Simulation summary

compound  case  theory  remark  segregation energy from the film's middle (negative if favorable) [eV per Ga]
a free-standing (10-10) film of 6 cation layers cut from wurtzite (P63mc) AlN  3×2 cell, bare, doped with 1 Ga for Al per 92 Å² cell, dopants in the second cation layer  LDA on r²SCAN+rVV10 geometries  the same calculation in r2SCAN+rVV10 missed its lab check  -0.027